DFT results

According to LAK on r2SCAN geometries, an O atom (bonded to 1 In, 1 Ga and 1 Zn; 2.77 Å from the defect) at interstitial H (charge -1; as H on metal; nearest metals In at 1.7 Å, Ga at 2.8 Å, Ga at 3.5 Å and Zn at 3.7 Å) in amorphous InGaZnO4 with a low mass density of 4.75 g cm⁻³ (remark: such values missed their lab check; a learned potential made the glass; usually not the lowest form at this charge; the sign means little, as η is near 1) has a C_Q(¹⁷O) of 4.58 MHz.
At the optB88-vdW//rev-vdW-DF2 level, the dissociation of adsorbed CH3F into adsorbed CH3 and F on Ir(111) (remark: the same calculation in rev-vdW-DF2 missed its lab check; only an estimate, as no saddle converged) shows an activation energy from the adsorbed reactant of 1.09 eV and a transition-state energy referenced to the vapour-phase reactant of 0.81 eV.
According to ωB97M-V//PBE0-D3(BJ), the gas-phase reaction CoBr2 + H2 → CoHBr + HBr (remark: not checked against measurements) has a reaction enthalpy ΔH_r at T = 298 K of 156.4 kJ/mol, a G(products) − G(reactants) at 298 K and 1 bar of 146 kJ/mol, a G(products) − G(reactants) at 500 K and 1 bar of 138 kJ/mol and a G(products) − G(reactants) at 700 K and 1 bar of 130 kJ/mol.
At the r2SCAN on r2SCAN+rVV10 geometries level, intact adsorbed AlEt3 on bare Mo(110) (coverage 0.89 per nm²) (remark: at best metastable, as a reacted form is lower) shows a surface work function in the presence of the adsorbate of 3.82 eV.
According to HSE06 on r2SCAN geometries, an H atom (of a hydroxyl; nearest O at 0.985 and 1.86 Å; its O has Zn at 1.96 Å (which has 4 O), In at 2.11 Å (6 O)) at an O vacancy holding two H (charge +2; as one H on metal and a hydroxyl; the missing O was bonded to 2 Ga and 1 Zn; nearest metals Ga at 1.7 Å, Zn at 1.9 Å, Ga at 2.5 Å, Ga at 3.1 Å and In at 3.5 Å) in In-Ga-Zn oxide (amorphous, 1:3:2 metal atomic ratio) (remark: such values missed their lab check, which had only other elements; a learned potential made the glass) has a quadrupolar coupling C_Q(²H) of 0.235 MHz and a quadrupole asymmetry parameter η of 0.06.
At the harmonic transition-state theory on optB88-vdW//rev-vdW-DF2 level, the reaction Ta(NH3)Cp(CO)2* → Ta(NH3)Cp(CO)* + CO* on N-terminated ε-TaN(10-11) (remark: the same calculation in rev-vdW-DF2 missed its lab check on barriers; a bond is so stretched that an adsorbate may be little more than its pieces; a pose with a barely broken bond is lower; the barrier may be far too high, as the path may not begin at the reactant's lowest pose; an earlier saddle may be higher) shows a lg(k_fwd/s⁻¹) at 200 °C of 10.4, a lg(k_fwd/s⁻¹) at 300 °C of 10.8 and a lg(k_fwd/s⁻¹) at 400 °C of 11.1.
At the HSE06 level, the complex formed by interstitial F and interstitial F (F_i–F_i) in alpha-quartz SiO2 [P3_221] (charge -1, spin 1/2, about C1 symmetry, nucleus: O with 2 Si at 1.61 to 1.62 Å, 2.61 Å from the atom with the most spin) (remark: this charge is never the stable one; HSE06, which gave the structure, may spread the hole too far) shows an isotropic ¹⁷O hyperfine constant A_iso of -10.2 MHz, a ¹⁷O anisotropic hfi parameter (A∥ − a)/2 of -4.41 MHz, an electric quadrupole interaction constant eQV_zz/h of O-17 of -5.54 MHz, a η of 0.16, an integrated spin magnetization in the atom's Voronoi volume of 0.023 electrons and an atomic s spin population ρ_s (PAW sphere) of 0.001 electrons.
At the HSE06 on r2SCAN geometries level, an O atom (bonded to 3 In and 1 Zn at 1.93 to 2.41 Å) in amorphous In-Ga-Zn oxide (In:Ga:Zn = 2:1:2) (defect-free, quenched sample 2) (remark: such values missed their lab check; a learned potential made the glass) shows a C_Q(¹⁷O) of 3.93 MHz.
According to ωB97M-V//ωB97X-D3(BJ), the gas-phase dissociative electron attachment e⁻ + RhCp(CO)(NMe3) → RhCp(CO)⁻ + NMe3 (remark: not checked against measurements) has a thermochemical threshold at 0 K of -0.02 eV.
At the PBEsol (partly with r2SCAN force constants) + T-matrix and Boltzmann transport level, interstitial Mn in C [Fd-3m] (charge +1, no free-carrier scattering, 1e20 defects/cm³, 300 K, relaxation-time approximation) (remark: the same calculation in r2SCAN missed its lab check on dopants that give free carriers; from a small supercell, whose images affect the defect strongly; rough, as a distortion around the defect is nearly unstable) shows a vibrational frequency below which modes carry 50% of the phonon heat flux of 3.7 THz and a phonon mean free path (MFP) at which cumulative κ reaches 50% of the total of 360 nm.
At the rev-vdW-DF2 level, scission of surface-bound CH2C(O)CHC(C)O into surface-bound CH2C(O)CHCO and a carbon adatom on Ru(10-11) (remark: not checked against measurements) shows a ΔE_r (each adsorbed species calculated separately) of -0.92 eV.
At the ωB97M-V//ωB97X-D3(BJ) level, the gas-phase dissociative ionization e⁻ + OsF4 → OsF3⁺ + F + 2 e⁻ (remark: not checked against measurements; a ground state's spin is unsure) shows a thermochemical threshold at 0 K of 13.94 eV.
At the optB88-vdW//rev-vdW-DF2 level, the loss of one H atom from adsorbed C2H5 to the Al/Ir-terminated IrAl(110) surface, leaving C2H4* and H* (remark: not checked against measurements) shows a ΔE_r (each adsorbed species calculated separately) of -0.52 eV.
At the r2SCAN on HSE06 geometries level, interstitial Ru in monoclinic HfO2 [P21/c] (charge +1, spin 1/2, about Ci symmetry) shows a total spin-up minus spin-down population of the Hf atoms of -0.01 electrons, a total spin-up minus spin-down population of the O atoms of 0.16 electrons and a total spin-up minus spin-down population of the Ru atoms of 0.84 electrons.
According to a collision-limit estimate on r2SCAN-D4//PBE0-D3(BJ), the gas-phase reaction In(OAc) → In + OAc (remark: not checked against measurements; spin-orbit coupling is treated only roughly) has a maximum possible log10 k∞ at 200 °C, k∞ in s⁻¹ of -27.7, a maximum possible log10 k∞ at 300 °C, k∞ in s⁻¹ of -20.0 and a maximum possible log10 k∞ at 400 °C, k∞ in s⁻¹ of -14.6.
According to ωB97M-V/SMD//B3LYP-D4, the aqueous cleavage of the Si-Br bond of SiH(SiH3)2-Br (a cluster model of silicon after a halogen's etch) by water (helped by HF) (3 further explicit waters, etchant at 1 mol/L, associative path) (remark: this method missed its lab check) has a ΔG of the reactant complex vs. separated reactants (25 °C) of 29.2 kJ/mol, a relative Gibbs energy of the intermediate adduct (25 °C, separated reactants taken as zero) of 20.5 kJ/mol, a Gibbs energy change from the separated reactants to transition state 2 (Si–Br bond scission accompanied by 2 hydrogen transfers) at 25 °C of 22.5 kJ/mol and a relative free energy of the product complex (PC) at 25 °C, with the sum of the isolated reactants set to zero of 7.9 kJ/mol.
According to HSE06-D3(BJ)//r2SCAN+rVV10, the reaction SiCl3* → SiCl2* + Cl* (decomposition of an adsorbed fragment; the group's Cl moves to a surface Si atom that is two bonds from its site, and its Si atom bonds to a surface Si atom that is two bonds from its site) at the two atoms of one dimer (Si-SiCl3 and Si-Cl) on otherwise adsorbate-free Si(001)-(2×1) (2.36 nm² simulation cell) (remark: not checked against measurements; a state with two lone dangling bonds may have a lower, spin-polarized form) has a Δ_rE of -0.56 eV.
At the r2SCAN level, an O atom (bonded to 1 In and 3 Zn; 3.98 Å from the defect) at interstitial H (charge -1; as a hydroxyl; nearest metals Zn at 2.6 Å, In at 2.7 Å, In at 2.8 Å, Zn at 2.9 Å and Zn at 2.9 Å) in amorphous In-Zn-O with In:Zn = 1:3 (remark: not checked against measurements; a learned potential made the glass; it may ionize in a larger cell; metals trap two of the electrons, and in HSE06 such forms are almost never as stable as charge +1; without the cell's charged background, about 0.2 eV higher per unit of positive charge; with the core hole its sign may differ) shows an initial-state O 1s core-level binding energy shift relative to the O average in the defect-free film of 0.47 eV and an initial-state oxygen 1s core-electron binding energy minus that of the same atom without the defect of -0.08 eV.
At the HSE06-D3(BJ)//r2SCAN+rVV10 level, the reaction O-H* + Ru(EtCp)2 → O-Ru(EtCp)* + EtCpH (Ru(EtCp)2 = bis(ethylcyclopentadienyl)ruthenium) at a full inhibitor layer of acetic acid (bound by AcOH + OH* → C2H3O2* + H2O; 3.4 per nm²), less one molecule per cell, on amorphous WO3 slab with a surface OH density of 4.1 per nm², modeling the native oxide on tungsten (1.46 nm² periodic slab model) (remark: not checked against measurements; from a constrained structure, not a true saddle; its electronic state is in doubt; one patch of a glass that a learned potential made) shows an activation energy from the adsorbed state of 1.70 eV.
At the rev-vdW-DF2 level, the band of the In-F stretch of F bonded to two In (4 modes per cell) on fluorinated bixbyite In2O3(111), with 10.1 F per nm² (slab model with a cell area of 1.8 nm²) (remark: not checked against measurements; one of several forms of this termination; less sure, as it couples to atoms that were held) shows an IR intensity per cell with the field normal to the surface of 64 km/mol.
At the r2SCAN with HSE06 band edges level, interstitial B (B_i) in rutile MgF2 (at the chemical-potential limit giving the lowest formation energy, Δμ(B) = 0 eV (elemental reference)) (remark: a lower state may be missing; not checked against measurements) shows a formation energy at the VBM for charge state +1 of -0.10 eV, a formation energy at the VBM for charge state 0 of 7.17 eV, a formation energy at the VBM for charge state -1 of 14.89 eV and a formation energy at the VBM for charge state -2 of 24.48 eV.
At the transition-state theory on rev-vdW-DF2//r2SCAN+rVV10 level, the reaction HfCl4 → HfCl3* + Cl* on clean Cu(110) (cell footprint 1.08 nm², gas pressure set to 10 Pa) (remark: this method missed its lab check on sticking probabilities; the saddle may be that of another motion) shows an Arrhenius parameter E_a for the rate constant from the adsorbed state at 250 °C of 0.57 eV, a lg(k/s⁻¹) for the reaction starting from the adsorbed state, 250 °C of 7.8, a log10 of the reverse rate constant in s⁻¹ at 250 °C of 10.7 and a lg(r_f / s⁻¹) per site, reverse reaction excluded, T = 250 °C of 4.1.
At the transition-state theory on rev-vdW-DF2//r2SCAN+rVV10 level, the reaction Ta(NMe2)5 → Ta(NMe2)4* + NMe2* (Ta(NMe2)5 = pentakis(dimethylamido)tantalum) on bare TiN(100) (1.16 nm² cell, gas at 10 Pa) (remark: this method missed its lab check on sticking probabilities; crowded by its periodic images; the product can fall back, so it assumes a further step that takes 1 s) shows a base-10 logarithm of the per-site net rate in s⁻¹ at 150 °C, assuming no competing reactions of -3.8, a base-10 logarithm of the per-site net rate in s⁻¹ at 250 °C, assuming no competing reactions of -6.6, a base-10 logarithm of the per-site net rate in s⁻¹ at 350 °C, assuming no competing reactions of -8.5 and a base-10 logarithm of the per-site net rate in s⁻¹ at 450 °C, assuming no competing reactions of -9.8.
According to transition-state theory on r2SCAN+rVV10, the reaction N-H* + PCl3 → N-PCl2* + HCl on amorphous Si3N4 with 4.3×10¹⁴ cm⁻² NH2 and 4.3×10¹⁴ cm⁻² NH (cell footprint 1.16 nm², gas pressure set to 10 Pa) (remark: this method missed its lab check on sticking probabilities; its edge-sharing tetrahedra may be unusually reactive; one patch of a glass that a learned potential made; the slab has a lower form) has a log10 of the reactive uptake coefficient at 250 °C of -0.7.
At the PBEsol (partly with r2SCAN force constants) + T-matrix and Boltzmann transport level, interstitial Na (Na_i) in ZB GaAs (defect charge +1, carrier-phonon scattering not included) (remark: the same calculation in r2SCAN missed its lab check on dopants that give free carriers; the defect's scattering is probably a little low) shows a lattice thermal conductivity (LTC) with 1 × 10^17 defects/cm^3 at room temperature of 35.9 W/m·K, a κ_lat(300 K) at a defect concentration of 1×10¹⁸ cm⁻³ of 35.8 W/m·K, a lattice thermal conductivity at room temperature for a defect concentration of 1 × 10¹⁹ cm⁻³ of 34.6 W/m·K, a 300 K lattice thermal conductivity at a defect density of 1E20 cm-3 of 27.7 W/m·K and a lattice thermal conductivity (LTC) with 1 × 10^21 defects/cm^3 at room temperature of 15.3 W/m·K.
According to r2SCAN+rVV10, polar orthorhombic (Pca2_1) ZrO2, La on 6.25% of cation sites, Si on 3.12% of cation sites, compensating O vacancies on 1.56% of O sites (zero pressure, one Zr29La2SiO63 SQS) has a Q_Bader(La), mean of 2.15 e, a Q_Bader(Zr), mean of 2.69 e, a Q_Bader(Si), mean of 3.30 e and a Q_Bader(O), mean of -1.36 e.
According to PBE0-D3(BJ)/SMD//B3LYP-D4, the process Br2 + Ga(OH)2(SbH2)(H2O) → SbH2Br + GaBr(OH)2(H2O) in the aqueous phase (un-ionized molecules at 1 M in pure water, without explicit solvation) (remark: checked against only a few measurements) has a ΔG of reaction (25 °C) of -253.4 kJ/mol.
At the LDA level, polar orthorhombic (Pca21) Hf0.5Zr0.5O2 with Y on 6.25% of the cation sites, compensating vacancies on 1.56% of the O sites and uncompensated vacancies on 1.56% of the O sites (stress-free, one quasi-random Hf15Zr15Y2O62 cell, single domain, axis 1 the long one and 3 along the polarization as counted from fluorite) (remark: not checked against measurements) shows a piezoelectric coefficient e33 of -1.72 C/m2, a piezoelectric coefficient e31 of -0.89 C/m2, a piezoelectric coefficient e32 of -1.49 C/m2, a piezoelectric coefficient e15 of -0.12 C/m2 and a piezoelectric coefficient e24 of 0.64 C/m2.
At the r2SCAN molecular dynamics level, the recoil ejection of O from the surface of bare α-Al2O3(1-102) (outermost O atom with 3 O-Al bonds to the surface, recoil along the outward surface normal, 1.22 nm² cell, 0 K) (remark: not checked against measurements) shows a critical recoil energy of 11.5 eV and a ratio of threshold recoil energy to frozen-atom removal energy of 1.20.
At the PBEsol level, the orthorhombic antipolar polymorph of Hf0.5Zr0.5O2 with Pbca symmetry (ε_xx = ε_yy = -1% referred to the polar phase's (111) plane, this phase's own lowest-energy orientation, one SQS realization, Hf16Zr16O64) (remark: not checked against measurements) shows a total energy difference with respect to the Pca2_1 ferroelectric film of -16.7 meV per formula unit.
According to HSE06 on r2SCAN geometries, 3C-SiC (F-43m) with Sn on 1.56% of the Si sites (7.6×10²⁰ cm⁻³) (periodic array of neutral dopants, at the undoped r2SCAN lattice, no spin-orbit coupling) (remark: not checked against measurements) has a conduction band velocity normalized to the undoped band's at the level one electron per dopant would reach (corrected for the dopant array's band folding) of 0.99, a conduction-band unfolding weight at the nominal Fermi energy for one electron per impurity of 99 %, a relative Sn weight in conduction-band states at the one-electron-per-dopant filling level of 1.8 % and a projected weight of the undoped conduction band on the atom to be replaced, at the level one electron per dopant would reach of 1.1 %.
According to B3LYP-D4/C-PCM with no outer waters, aqueous [CrCl(OH)(H2O)4]⁺ (octahedral, quartet) has an interatomic distance between bonded chromium and chlorine atoms of 2.308 Å, a Cr–OH distance of 1.864 Å, a shortest Cr–O(aqua) bond length of 2.043 Å and a max. chromium–water bond length r(Cr–O_w) of 2.096 Å.